α-cristobalite SiO2(101) with 4.9 single silanols per nm², band of the bend of OH bonded to Si (mixed with the Si-O stretch of OH bonded to Si; motion of the slab's own bonds; 2 modes per cell) at the reacting site before the step O-H* + HfCp2Me2 → O-Hf(C5H5)2Me* + CH4, 1.6 nm² cell by PBEsol (remark: not checked against measurements) → infrared intensity per cell for polarization perpendicular to the surface 30 km/mol